CSi, chromium hopping between interstitial positions, 4H, charge state +1, unpaired electrons: 1
functional: r2SCAN meta-GGA
remark: If the spin changes on the way, to 3 unpaired electrons, the barrier in r2SCAN could be as low as 3.01 eV; If the spin changes on the way, to 3 unpaired electrons, the barrier in HSE06 could be as low as 3.01 eV; If the spin changes on the way, to 5 unpaired electrons, the barrier in r2SCAN in the smaller cell could be as low as 3.12 eV; this method missed its lab check
migration barrier (within the (0 0 1) plane): 3.22 eV